DFT results

Formula	Space group	Case	Method	Remark	Result
MoAl	P4/mmm	-	AM05	-	density of states within about 0.2 eV of the Fermi level 0.664 states/eV per atom; mean Fermi velocity 6.853 10⁵ m/s
Pb7S5Se2	R-3m	-	PBEsol	-	formation energy -0.56 eV/atom
Sc₃AsS₂Se₄	Cm	-	r²SCAN+D3(BJ)	-	shortest distance from As to its first shell of neighbours 2.415 Å; longest distance from As to its first shell of neighbours 2.520 Å
TiPt₂Se₄Te₂	P-3m1	+2% uniaxial deformation along [11-20]	HSE06+D3(BJ)	-	volume 21.3 Å³/atom
KInS₂	I-4m2	-	LMBJ	-	hole mass (harmonic mean over directions) 1.545 m_e
SrPb₂Bi	P4/mmm	-	vdW-DF3-opt1	without LO-TO splitting	highest zone-center phonon frequency 125 cm-1
Au2In5Sn3	P1	-	r²SCAN+SOC	doubtful	density of states within about 0.4 eV of the Fermi level 0.379 states/eV per atom
Ti3Nb3Ir2	Pmm2	-	LAK	doubtful: it includes the strain energy of another functional's geometry	formation energy -0.60 eV/atom
Ga₂Al₂B₃P₇	I-4m2	-	PBEsol	doubtful	mean electron effective mass 0.65 m_e
Mg3RuGa3Ge2	P-62m	-	rVV10	-	density of states within about 0.2 eV of the Fermi level 0.345 states/eV per atom
antiperovskite Sr₃PbO	-	-2% (110) biaxial strain	r2SCAN	-	lowest optical phonon at the zone centre (negative if imaginary) 64.69 cm⁻¹
Zr₅Ru₃	P4/mmm	-2.25% uniaxial deformation along [110]	HSE06	-	calculated band gap 0.00 eV
Y₂NS	P6₃/mmc	at the lattice parameters of Sc₂NS	r2SCAN	-	mean distance to the nearest neighbour 2.367 Å; mean distance from the Y site to its 3 nearest neighbours 2.294 Å
K2CdZrO4	I-4	-	r2SCAN	doubtful	hole mass (harmonic mean over directions) 2.991 m_e
MoPt2-type VPt₂	-	-	PBEsol	-	density of states within about 0.2 eV of the Fermi level 0.682 states/eV per atom; mean Fermi velocity 4.666 10⁵ m/s
POF	Pna2₁	-	r²SCAN+D3(BJ)	-	calculated band gap 3.87 eV